Calculated properties

When Zn at the In position (site 1 of 4) in In4NPAs2 (No. 6) (1 in every 16 substituted) is calculated with LDA (remark: doubtful: it includes the strain energy of another functional's geometry), the energy of substitution is 0.2 eV.